Simulation summary

r2SCAN gives SiCO4 (P1) a SiO2–CO2 mixing energy (P1 endmembers as reference) of 31.89 meV per atom.